Computed values

With binary-encounter-Bethe (BEB) theory on Hartree-Fock orbitals with an ωB97M-V threshold, we obtain for gaseous SnH2(tBu) (name: (tert-butyl)dihydridotin) (remark: not checked against measurements) a total electron-impact ionization cross section at 50 eV of 15.2 Å², a total electron-impact ionization cross section at 70 eV of 15.6 Å², a total electron-impact ionization cross section at 100 eV of 14.9 Å², a total electron-impact ionization cross section at 200 eV of 11.4 Å², a total electron-impact ionization cross section at 500 eV of 6.49 Å² and a total electron-impact ionization cross section at 1000 eV of 3.89 Å².
Calculations on gaseous Sn(OH)(Me-amd) (name: (N,N'-dimethylacetamidinato)(hydroxo)tin) with binary-encounter-Bethe (BEB) theory on Hartree-Fock orbitals with an ωB97M-V threshold (remark: not checked against measurements) yield a total electron-impact ionization cross section at 50 eV of 18.1 Å², a total electron-impact ionization cross section at 70 eV of 19.3 Å², a total electron-impact ionization cross section at 100 eV of 18.8 Å², a total electron-impact ionization cross section at 200 eV of 15.0 Å², a total electron-impact ionization cross section at 500 eV of 8.85 Å² and a total electron-impact ionization cross section at 1000 eV of 5.38 Å².
Calculations on gaseous Ti(NEtMe)2 (name: bis(ethylmethylamido)titanium) with binary-encounter-Bethe (BEB) theory on Hartree-Fock orbitals with an ωB97M-V threshold (remark: not checked against measurements; Hartree-Fock's electronic state may differ from DFT's) yield a total electron-impact ionization cross section at 50 eV of 23.5 Å², a total electron-impact ionization cross section at 70 eV of 25.0 Å², a total electron-impact ionization cross section at 100 eV of 24.4 Å², a total electron-impact ionization cross section at 200 eV of 19.4 Å², a total electron-impact ionization cross section at 500 eV of 11.5 Å² and a total electron-impact ionization cross section at 1000 eV of 6.96 Å².
With binary-encounter-Bethe (BEB) theory on Hartree-Fock orbitals with an ωB97M-V threshold, we obtain for gaseous Si(NHtBu) (name: (tert-butylamido)silicon) (remark: not checked against measurements) a total electron-impact ionization cross section at 50 eV of 15.9 Å², a total electron-impact ionization cross section at 70 eV of 16.5 Å², a total electron-impact ionization cross section at 100 eV of 15.8 Å², a total electron-impact ionization cross section at 200 eV of 12.3 Å², a total electron-impact ionization cross section at 500 eV of 7.07 Å² and a total electron-impact ionization cross section at 1000 eV of 4.25 Å².
With binary-encounter-Bethe (BEB) theory on Hartree-Fock orbitals with an ωB97M-V threshold, we obtain for gaseous Ru(EtCp)(dmpd) (name: (2,4-dimethylpentadienyl)(ethylcyclopentadienyl)ruthenium (DER)) (remark: not checked against measurements; Hartree-Fock's electronic state may differ from DFT's) a total electron-impact ionization cross section at 50 eV of 36.3 Å², a total electron-impact ionization cross section at 70 eV of 38.5 Å², a total electron-impact ionization cross section at 100 eV of 37.5 Å², a total electron-impact ionization cross section at 200 eV of 29.8 Å², a total electron-impact ionization cross section at 500 eV of 17.5 Å² and a total electron-impact ionization cross section at 1000 eV of 10.6 Å².
Calculations on gaseous CuCp(NMe3) (name: (cyclopentadienyl)(trimethylamine)copper) with binary-encounter-Bethe (BEB) theory on Hartree-Fock orbitals with an ωB97M-V threshold (remark: not checked against measurements; its ionization threshold is unsure; Hartree-Fock's electronic state may differ from DFT's) yield a total electron-impact ionization cross section at 50 eV of 22.3 Å², a total electron-impact ionization cross section at 70 eV of 24.1 Å², a total electron-impact ionization cross section at 100 eV of 24.1 Å², a total electron-impact ionization cross section at 200 eV of 20.0 Å², a total electron-impact ionization cross section at 500 eV of 12.4 Å² and a total electron-impact ionization cross section at 1000 eV of 7.72 Å².
Calculations on gaseous Si(OMe) (name: methoxosilicon) with binary-encounter-Bethe (BEB) theory on Hartree-Fock orbitals with an ωB97M-V threshold (remark: not checked against measurements) yield a total electron-impact ionization cross section at 50 eV of 7.79 Å², a total electron-impact ionization cross section at 70 eV of 8.01 Å², a total electron-impact ionization cross section at 100 eV of 7.64 Å², a total electron-impact ionization cross section at 200 eV of 5.93 Å², a total electron-impact ionization cross section at 500 eV of 3.44 Å² and a total electron-impact ionization cross section at 1000 eV of 2.07 Å².
With binary-encounter-Bethe (BEB) theory on Hartree-Fock orbitals with an ωB97M-V threshold, we obtain for gaseous Ru(C4H6) (name: (butadiene)ruthenium) (remark: not checked against measurements; Hartree-Fock's electronic state may differ from DFT's) a total electron-impact ionization cross section at 50 eV of 16.9 Å², a total electron-impact ionization cross section at 70 eV of 17.5 Å², a total electron-impact ionization cross section at 100 eV of 16.9 Å², a total electron-impact ionization cross section at 200 eV of 13.4 Å², a total electron-impact ionization cross section at 500 eV of 7.84 Å² and a total electron-impact ionization cross section at 1000 eV of 4.75 Å².